| crystal | symmetry | system | theory | result |
|---|---|---|---|---|
| Co<sub>2</sub>Ni<sub>2</sub>CuAl<sub>5</sub> | P2/m | - | DFT-PBEsol | density of states within about 0.2 eV of the Fermi energy 0.496 states/eV per atom |
| InGaNSb | P3m1 | at 3 GPa | DFT-HSE06 | density of states within about 0.2 eV of the Fermi energy 0.202 states/eV per atom |
| AgPtCuAl<sub>5</sub> | P4mm | [001] axis strained by +1.5%, remaining dimensions unchanged | DFT-PBEsol | density of states within about 0.2 eV of the Fermi energy 0.297 states/eV per atom; ΔE vs. the undeformed cell 1.894 meV/atom; σ<sub>uniaxial</sub> (tensile > 0) 2.681 GPa |
| Ti<sub>2</sub>Zr<sub>2</sub>O | P4/mmm | (110) plane strained biaxially by +1.6% | vdW-DF | density of states within about 0.2 eV of the Fermi energy 1.102 states/eV per atom |